DFT results

Compound  Space group  System  Method  Atomic volume [Å3/atom]
monoclinic NiFeO₂  C2/m, monoclinic  under uniaxial strain of +1% in the [010] direction  DFT-PBEsol  9.1
orthorhombic PtIrTa₅Nb  Pmm2, orthorhombic  -  vdW-DF-cx  16.9
hexagonal AlGaIn₂O₆  P6̄m2, hexagonal  under 4 GPa  DFT-r2SCAN  11.0
tetragonal GeSi₃O₈  P4̄, tetragonal  under uniaxial strain of +3% in the [100] direction  DFT-PBEsol  15.8
monoclinic AlGaIn₂N₄  Pm, monoclinic  under uniaxial strain of +2% in the [010] direction  GFN1-xTB (tight binding)  15.0
Al2SeS  P-6m2  -  PET-OMat-S+D3(BJ) (machine-learned potential)  22.9
rhombohedral AlAu₅  R32, rhombohedral  -  DFT-PBE  17.7
tetragonal NbRuSr₂O₆  I4/m, tetragonal  (001) in-plane biaxial strain of +2.25%  MACE-MPA-0 (machine-learned potential)  13.4